{"compound": "Y3Pt2AuZn3", "space_group": "P-62m", "method": "DFT-r2SCAN", "field gradient Vzz (Y) [×10²¹ V/m²]": 2.88, "field gradient's asymmetry (Y)": 0.74, "field gradient Vzz (Zn) [×10²¹ V/m²]": -0.73, "field gradient's asymmetry (Zn)": 0.89, "quadrupole coupling size (Zn) [MHz]": 2.17, "highest NQR line (Zn) [MHz]": 0.584}
{"compound": "monoclinic DyN3O9", "space_group": "#14", "method": "r2SCAN+rVV10", "elastic constant (C11) [GPa]": 51.4, "elastic constant (C12) [GPa]": 19.5, "elastic constant (C13) [GPa]": 14.0, "elastic constant (C22) [GPa]": 98.5, "elastic constant (C23) [GPa]": 7.1, "elastic constant (C33) [GPa]": 48.2}
{"compound": "tetragonal Ag2PtNi", "space_group": "#99", "method": "DFT-r2SCAN", "net moment [μB per atom]": 0.00}
{"compound": "trigonal Ga2TaTi3N2", "space_group": "#156", "method": "DFT-r2SCAN", "wavelength (dip in reflectance) [nm]": 710, "reflectance (dip in reflectance) [%]": 50}
{"compound": "rhombohedral Sb2Te3", "space_group": "R-3m", "method": "r2SCAN+rVV10 shifted to the HSE06 gap", "refractive index at 589 nm (across c)": 4.75, "refractive index at 589 nm (along c)": 6.90, "experiment": "refractive index = 9 (trigonal)"}
{"compound": "orthorhombic Zr4Sr3RaO12", "space_group": "#38", "method": "DFT-r2SCAN", "calculated band gap [eV]": 4.08}
{"compound": "MnNi5", "space_group": "Cmmm", "method": "DFT-r2SCAN", "states at the Fermi level per eV per atom of its element (Mn 3d)": 0.18, "states at the Fermi level per eV per atom of its element (Ni 3d)": 0.63}
{"compound": "orthorhombic Ni3Ge2", "space_group": "#63", "method": "DFT-r2SCAN", "elastic constant (C11) [GPa]": 175, "elastic constant (C12) [GPa]": 139, "elastic constant (C13) [GPa]": 156, "elastic constant (C22) [GPa]": 229, "elastic constant (C23) [GPa]": 123, "elastic constant (C33) [GPa]": 293}
{"compound": "tetragonal AlGaZn2Ba", "space_group": "#119", "method": "DFT-r2SCAN", "colour CIELAB (L*)": 79, "colour CIELAB (a*)": 4, "colour CIELAB (b*)": -2, "colour CIELAB (C*)": 4}
{"compound": "orthorhombic Pb2As3O6Cl", "space_group": "#62", "method": "r2SCAN+rVV10", "electrons per atom (filled shells, Pb 6s)": 1.9, "band centre from the valence band top (filled shells, Pb 6s) [eV]": -5.51, "electrons per atom (filled shells, Pb 6p)": 1.0, "band centre from the valence band top (filled shells, Pb 6p) [eV]": -3.08, "electrons per atom (filled shells, As 4s)": 1.4, "band centre from the valence band top (filled shells, As 4s) [eV]": -7.16}
{"compound": "trigonal WMnCoO6", "space_group": "#163", "method": "r2SCAN+U", "sizes of spin moments (with spin-orbit coupling, Co) [μB]": 2.64, "sizes of spin moments (with spin-orbit coupling, Mn) [μB]": 2.56}
{"compound": "CdZnTeSe", "space_group": "I212121", "method": "DFT-r2SCAN", "r2SCAN gap without the coupling [eV]": 1.20}